Calculated properties

monoclinic (P21/c) HfO2 with Sc on 3.12% of cation sites and H on 1.56% of anion sites, no applied stress, one SQS realization with cell contents Hf31ScO63H by DFT-LDA (remark: not checked against measurements) => one third of the trace of the optical dielectric tensor 4.98
the reaction Ru(CH2CHCH2)2(cod)* + H* → Ru(CH2CHCH2)(cod)* + CH3CHCH2* on Ru(0001), cod: 1,5-cyclooctadiene by r2SCAN+rVV10//rev-vdW-DF2 (remark: this method puts whole depositions too far uphill) => reaction energy with each species adsorbed separately -2.26 eV
SiH2(NEt2)2 adsorbed on fluorinated wurtzite ZnO(10-10), with 11.9 F per nm², molecularly adsorbed at 0.50 per nm² by r2SCAN+rVV10 (remark: the surface is metastable, as it has a lower form; a bond of the surface opens) => shortest bond from adsorbate N to surface Zn 2.03 Å, largest Si-N bond length change upon adsorption 0.110 Å, largest C-N bond length change upon adsorption 0.044 Å, largest Si-H bond length change upon adsorption -0.012 Å
rutile TiO2 with 1 Al for Ti and 1 F for O in 8 formula units, lowest arrangement found, (101) film clamped to the lattice of SnO2, space group P1, the ideal rutile cell's axes by GGA-PBEsol (remark: not checked against measurements; for one orientation of the dopants; the cell is polar, so this may be a frozen ferroelectric's response; undoped rutile TiO2 comes out much too soft; includes local shifts around the defects) => ionic polarization calculated from formal charges 25.1 μC/cm2
Cu3Sn (space group P63/mmc, #194) by PBEsol + Boltzmann transport (remark: the same calculation in r2SCAN missed its lab check) => ρa(295 K), phonon-limited 7.31 uOhm cm, ρph along the c axis at 295 K 6.12 uOhm cm, ρph,avg at 295 K (average over directions) 6.86 uOhm cm
InP (space group F-43m, #216), V_P at the (111) ISF, charge state +1, relative to its bulk site on the lower-energy side of the polar fault by r2SCAN (VASP) (remark: not checked against measurements; the reference site may not be converged; a lower structure may be missing; uncertain by about 0.005 eV from the potential step across the fault) => E_site (hexagonal stacking, 0.4 Å from the fault midplane toward the anion face) -0.070 eV, E_site at d = 3.0 Å from the fault center (cation-face side, hexagonal layer) -0.036 eV, site energy at 3.9 Å from the fault center toward the anion face (cubic stacking) -0.037 eV, site energy at 10.7 Å from the fault center toward the anion face (cubic stacking) -0.026 eV
protolytic elimination of CH4 from AlH(CH3)2 + HCl to form AlH(CH3)Cl in the gas phase by ωB97M-V//ωB97X-D3(BJ) => heat of reaction ΔH at 298 K -169.0 kJ mol⁻¹, molar Gibbs energy change on reaction at 100 °C and a pressure of 1 bar -165.6 kJ mol⁻¹, molar Gibbs energy change on reaction at 200 °C and a pressure of 1 bar -164.8 kJ mol⁻¹, molar Gibbs energy change on reaction at 300 °C and a pressure of 1 bar -163.8 kJ mol⁻¹, molar Gibbs energy change on reaction at 400 °C and a pressure of 1 bar -162.6 kJ mol⁻¹
Ce-alloyed polar Pca2₁ HfO2 with Ce on 6.25% of cation sites, fully relaxed at zero stress, one Hf30Ce2O64 special quasirandom structure, uniform switching path that exchanges the polar and spacer layers by r2SCAN meta-GGA (remark: the same calculation in r2SCAN+rVV10 missed its lab check; another path to the same state is lower; real films switch at far lower fields) => intrinsic Ec from the steepest slope of the path (forward) 14.3 MV/cm, intrinsic coercive field for backward switching, from the steepest slope of the energy path 14.3 MV/cm
alpha-BeO, vanadium on the Be site by DD-RSH-CAM (remark: less sure for a partly filled d or f shell; a charge may not be stable; the host's gap may be too wide; this method missed its lab check) => charge-state transition level (−1/−2) referenced to the VBM 10.56 eV, charge-state transition level (−1/−2) under the CBM 1.11 eV, charge-state transition level (−2/−3) referenced to the VBM 10.76 eV, charge-state transition level (−2/−3) under the CBM 0.91 eV, charge-state transition level (−3/−4) referenced to the VBM 11.64 eV, charge-state transition level (−3/−4) under the CBM 0.03 eV
La,Sc-codoped polar orthorhombic (Pca2_1) HfO2 with La on 6.25% and Sc on 6.25% of the cation sites and compensating vacancies on 3.12% of the O sites, zero stress, single Hf28La2Sc2O62 SQS, lowest-energy unconstrained switching path found, 32 f.u. reversed by GGA-PBEsol (remark: not checked against measurements) => polarisation switching barrier 39.0 meV per formula unit
RhSi (space group Pnma, #62), Si self-interstitial by PBEsol + transition-state theory with r2SCAN vibrations (remark: the same calculation in r2SCAN missed its lab check on diffusion in compounds) => log10(D_defect,c / cm² s⁻¹) at 300 °C -5.6
Al(CH3)3F adspecies on the Al termination of Al3Ti(110) by rev-vdW-DF2 => q_Bader(ads) -0.94 e, work-function difference between the surface with and without the adsorbate, one adsorbate per 1.4 nm² 0.51 eV, maximum harmonic vibrational wavenumber of the adsorbate 3013 cm^-1